crystal, space group, theory, spectral reflectance R(λ) at 450 nm [%], spectral reflectance R(λ) at 550 nm [%], spectral reflectance R(λ) at 633 nm [%], spectral reflectance R(λ) at 650 nm [%]
tetragonal Pd₄SbSn₃Sr₂, P-4m2, r2SCAN, 40, 61, 68, 69
orthorhombic Eu₃GaP₃, Cmce, r²SCAN+rVV10, 31, 30, 29, 28
monoclinic PtTiZn₂, P2₁/m, r2SCAN, 44, 54, 58, 58
tetragonal Ga₈NiSc₂, P4/mmm, r2SCAN, 64, 64, 61, 61
rhombohedral FeNi₃Zr₂, R-3m, r2SCAN, 57, 59, 60, 60
Ag12Au3In, P4/mmm, r2SCAN, 81, 90, 90, 90
cubic Ba₂Pt, Fm-3m, r2SCAN, 19, 28, 60, 61
tetragonal CaRuSb, P4/nmm, r2SCAN, 49, 41, 37, 39
rhombohedral AsGePZn, R3m, r2SCAN, 36, 35, 34, 35
hexagonal Cl₃H₂Zr, P6₃/mmc, r²SCAN+rVV10, 6, 24, 34, 34
tetragonal GdRh₂Si₂, I4/mmm, r2SCAN, 42, 53, 54, 56
orthorhombic Au₃HfSc₂, Cmmm, r2SCAN, 29, 34, 48, 50
orthorhombic AgPdSc, Cmcm, r2SCAN, 45, 46, 44, 43
LaZn2Al2, I4/mmm, r2SCAN, 60, 58, 58, 58
rhombohedral Hf₃N, R-3c, r2SCAN, 48, 47, 48, 48
tetragonal AlMnRu₂, P4/mmm, r2SCAN, 50, 52, 54, 55
tetragonal AsScSe, I4/mmm, r2SCAN, 44, 48, 41, 42
rhombohedral In₂Li₂MgPd₂, R-3m, r2SCAN, 38, 71, 77, 77
V2CrMn, P4/mmm, r2SCAN, 55, 51, 50, 50
Ti2Ni9Zn, P4/mmm, r2SCAN, 65, 66, 68, 68
BaNi3Zn2, P6/mmm, r2SCAN, 47, 52, 59, 60
trigonal S₄Sc₃Y₂, P-3m1, r2SCAN, 33, 50, 60, 61
Pd6PtIn2, Fmmm, r2SCAN, 53, 59, 64, 64
orthorhombic Nb₇Ta₅, Cmmm, r2SCAN, 51, 46, 50, 53
tetragonal Pd₆TeZr, P4/mmm, r2SCAN, 54, 54, 52, 51
hexagonal AcNiZn, P-6m2, r2SCAN, 67, 62, 66, 66
tetragonal MgPd₅Te, P4/mmm, r2SCAN, 58, 62, 66, 68
tetragonal Ag₄In₈La, I4/mmm, r2SCAN, 72, 72, 73, 73
Pt9ZnGa2, P4/mmm, r2SCAN, 64, 64, 59, 57
Ag, R-3m, r2SCAN, 91, 93, 94, 94
Ba3Pt4Ge4, Immm, r2SCAN, 34, 57, 55, 55
rhombohedral Ag₄MgSb₂, R-3m, r2SCAN, 60, 57, 55, 54